DFT results

F diffusion along the Σ9 (114)[1-10] symmetric tilt grain boundary in bcc Mo was studied in DFT-PBEsol (remark: the same calculation in r2SCAN missed its lab check), where its excess energy of F on a substitutional site over the most favorable F configuration there equals 0.95 eV and its relative stability of the F interstitial (energy above the lowest-energy F state there) equals 0.00 eV.
F diffusion in the Ir bulk was studied in DFT-r2SCAN (remark: this method missed its lab check), where its excess energy of F on a substitutional site over the most favorable F configuration there equals 0.00 eV, its energy of the F_Ir–V_Ir pair relative to the most stable F state there equals 0.30 eV and its relative stability of the F interstitial (energy above the lowest-energy F state there) equals 2.28 eV.
F diffusion along the coincidence interface of Mo(110) with Si-terminated 3C-SiC(111) (coincidence-site match of 6:5 surface cells, θ = 19.5°, SiC strain 2.3%, 0.2%) was studied in DFT-r2SCAN (remark: this method missed its lab check; an idealized interface), where its excess energy of F on a substitutional site over the most favorable F configuration there equals 0.27 eV and its relative stability of the F interstitial (energy above the lowest-energy F state there) equals 0.00 eV.
Within RPBE, F diffusion along the Σ11 (332)[1-10] symmetric tilt grain boundary in bcc W (remark: the same calculation in r2SCAN missed its lab check) is found to have an excess energy of F on a substitutional site over the most favorable F configuration there of 0.65 eV and a relative stability of the F interstitial (energy above the lowest-energy F state there) of 0.00 eV.